Simulation summary

Cr3Si-type trimolybdenum silicide, Gd dopant on a Mo site (GdMo), 1 in every 24 substituted
functional: HSE06
DOS near EF (about ±0.4 eV): 0.393 states/eV per atom
degree of spin polarisation around EF: -0.82 %
net spin magnetisation per cell: 6.929 μ_B
highest spin magnetic moment among all atomic sites: 7.004 μ_B

cubic ReSTe (F-43m)
functional: HSE06
calculated largest Eg near the Fermi energy: 0.573 eV
calculated energy gap between occupied and unoccupied states: 0.573 eV

rhombohedral Nb₂TaTiC₃(11-20) slab (R3m), 7.8 Å thick film
functional: PBEsol
electron work function: 3.67 eV

orthorhombic PtNaCsAs₂(100) slab (Cmcm), 6.8 Å thick film
functional: PBEsol
calculated lowest direct band-gap energy E_dir: 0.251 eV